Q: What does PET-OMat-S (machine-learned potential) give for Zr<sub>4</sub>TaC<sub>5</sub> (I4/m)?
A: The formation energy is -0.89 eV atom⁻¹.